First-principles data

DFT-PBEsol gives ordered In$_{1.5}$Ga$_{0.5}$BSb$_3$ (P3m1, #156) a Voigt–Reuss–Hill shear modulus of 27.71 GPa, a polycrystalline Young's modulus (Hill) of 70.86 GPa, a c$_{11}$ of 87.90 GPa, a c$_{12}$ of 30.66 GPa, a c$_{13}$ of 30.92 GPa and a c$_{33}$ of 124.4 GPa.
PET-OMat-S (machine-learned potential) predicts that ordered PbS$_{0.25}$Se$_{0.5}$Te$_{0.25}$ (R3m, #160) has a Voigt–Reuss–Hill shear modulus of 21.99 GPa, a polycrystalline Young's modulus (Hill) of 56.35 GPa, a c$_{11}$ of 70.96 GPa, a c$_{12}$ of 24.37 GPa, a c$_{13}$ of 34.21 GPa and a c$_{33}$ of 59.09 GPa.
EAM (force field) gives the W-Ag compound W$_4$Ag (I4/mmm, #139) (remark: doubtful: it relaxed to a cell whose proportions differ from the given one's by over 8%) a Voigt–Reuss–Hill shear modulus of 112.9 GPa, a polycrystalline Young's modulus (Hill) of 295.6 GPa, a c$_{11}$ of 442.4 GPa, a c$_{12}$ of 205.4 GPa, a c$_{13}$ of 206.6 GPa and a c$_{33}$ of 276.6 GPa.
MACE-MPA-0 (machine-learned potential) predicts that ordered In$_{0.5}$Ga$_{0.5}$Y$_2$As$_3$ (Cm, #8) has a Voigt–Reuss–Hill shear modulus of 13.87 GPa, a polycrystalline Young's modulus (Hill) of 38.06 GPa, a Poisson's ratio ν$_H$ in the Hill approximation of 0.372, a longitudinal sound velocity v$_l$ (polycrystalline) of 3.821 km/s, a transverse acoustic velocity v$_T$ in polycrystalline form of 1.724 km/s and a Debye characteristic temperature from elastic data of 187.6 K.
PET-OMat-S (machine-learned potential) gives Ba2PdSe (R-3m) a Voigt–Reuss–Hill shear modulus of 16.58 GPa, a polycrystalline Young's modulus (Hill) of 42.03 GPa, a c$_{11}$ of 50.61 GPa, a c$_{12}$ of 16.99 GPa, a c$_{13}$ of 21.96 GPa and a c$_{33}$ of 48.57 GPa.
PET-MAD-S 1.6 (machine-learned potential) predicts that ordered Hf$_{1.5}$Zr$_{0.25}$Ti$_{0.25}$Rh (I4mm, #107) has a Voigt–Reuss–Hill shear modulus of 46.47 GPa, a polycrystalline Young's modulus (Hill) of 124.4 GPa, a highest Γ-point phonon frequency of the simulation cell of 227.1 cm⁻¹, a ΔE$_{mix}$ vs. P4mm Hf$_3$ZrRh$_2$ and P4mm Hf$_3$TiRh$_2$ of 9.363 meV/atom, a Poisson's ratio ν$_H$ in the Hill approximation of 0.338 and a longitudinal sound velocity v$_l$ (polycrystalline) of 3.947 km/s.
DFT-PBEsol gives ordered Mg$_{0.5}$Cd$_{0.25}$Zn$_{0.25}$Se (Pmm2, #25) a Voigt–Reuss–Hill shear modulus of 17.40 GPa, a polycrystalline Young's modulus (Hill) of 46.96 GPa, a highest Γ-point phonon frequency of the simulation cell of 290.4 cm⁻¹, a Poisson's ratio ν$_H$ in the Hill approximation of 0.350, a longitudinal sound velocity v$_l$ (polycrystalline) of 4.138 km/s and a transverse acoustic velocity v$_T$ in polycrystalline form of 1.989 km/s.
DFT-PBEsol predicts that lithium indium arsenide (LiInAs) (P-3m1, #164) has a Voigt–Reuss–Hill shear modulus of 27.56 GPa, a polycrystalline Young's modulus (Hill) of 68.34 GPa, a c$_{11}$ of 83.56 GPa, a c$_{12}$ of 21.17 GPa, a c$_{13}$ of 25.04 GPa and a c$_{33}$ of 84.38 GPa.
PET-OMat-S (machine-learned potential) predicts that Na2AuH5 (I4mm) has a Voigt–Reuss–Hill shear modulus of 12.00 GPa, a polycrystalline Young's modulus (Hill) of 29.59 GPa, a c$_{11}$ of 33.80 GPa, a c$_{12}$ of 11.74 GPa, a c$_{13}$ of 10.48 GPa and a c$_{33}$ of 33.31 GPa.
PET-OMat-S (machine-learned potential) predicts that ordered YNi$_4$Sn$_{0.5}$Ge$_{0.5}$ (Immm, #71) has a Voigt–Reuss–Hill shear modulus of 60.77 GPa, a polycrystalline Young's modulus (Hill) of 159.0 GPa, a highest Γ-point phonon frequency of the simulation cell of 312.2 cm⁻¹, a ΔE$_{mix}$ vs. Cmmm YNi$_4$Sn and Cmmm YNi$_4$Ge of 4.828 meV/atom, a Poisson's ratio ν$_H$ in the Hill approximation of 0.308 and a longitudinal sound velocity v$_l$ (polycrystalline) of 5.259 km/s.
PET-OMAD-S (machine-learned potential) gives Sc2RhZn (Fm-3m) a Voigt–Reuss–Hill shear modulus of 41.16 GPa, a polycrystalline Young's modulus (Hill) of 110.0 GPa, a c$_{11}$ of 149.8 GPa, a c$_{12}$ of 92.34 GPa, a c$_{44}$ of 52.37 GPa and a Poisson's ratio ν$_H$ in the Hill approximation of 0.336.
DFT-PBEsol predicts that HgIn2TeSe3 (Cm) has a Voigt–Reuss–Hill shear modulus of 15.17 GPa, a polycrystalline Young's modulus (Hill) of 39.31 GPa, a highest Γ-point phonon frequency of the simulation cell of 201.0 cm⁻¹, a ΔE$_{mix}$ vs. P-42m HgIn$_2$Se$_4$ and P-42m HgIn$_2$Te$_4$ of 3.974 meV/atom, a Poisson's ratio ν$_H$ in the Hill approximation of 0.296 and a longitudinal sound velocity v$_l$ (polycrystalline) of 2.884 km/s.
PET-OMat-S (machine-learned potential) gives In$_3$Al$_4$P$_4$As$_3$ (R3m, #160) a Voigt–Reuss–Hill shear modulus of 34.11 GPa, a polycrystalline Young's modulus (Hill) of 86.88 GPa, a c$_{11}$ of 112.6 GPa, a c$_{12}$ of 39.59 GPa, a c$_{13}$ of 35.40 GPa and a c$_{33}$ of 130.5 GPa.
PET-OMAD-S (machine-learned potential) gives Pb$_3$CdSe$_2$Te$_2$ (R-3m, #166) a Voigt–Reuss–Hill shear modulus of 24.26 GPa, a polycrystalline Young's modulus (Hill) of 62.50 GPa, a c$_{11}$ of 74.62 GPa, a c$_{12}$ of 36.67 GPa, a c$_{13}$ of 35.59 GPa and a c$_{33}$ of 77.42 GPa.
rVV10 gives ordered Sb$_2$STe$_{0.5}$Se$_{1.5}$ (Pm, #6) a Voigt–Reuss–Hill shear modulus of 21.02 GPa, a polycrystalline Young's modulus (Hill) of 52.75 GPa, a highest Γ-point phonon frequency of the simulation cell of 200.5 cm⁻¹, a ΔE$_{mix}$ vs. R-3m Sb$_2$STe$_2$ and R-3m Sb$_2$SSe$_2$ of 1.995 meV/atom and a Poisson's ratio ν$_H$ in the Hill approximation of 0.255.
PET-OMat-S (machine-learned potential) predicts that Al4RhNi (I422) has a Voigt–Reuss–Hill shear modulus of 45.10 GPa, a polycrystalline Young's modulus (Hill) of 116.1 GPa, a c$_{11}$ of 131.6 GPa, a c$_{12}$ of 101.8 GPa, a c$_{13}$ of 36.52 GPa and a c$_{33}$ of 204.3 GPa.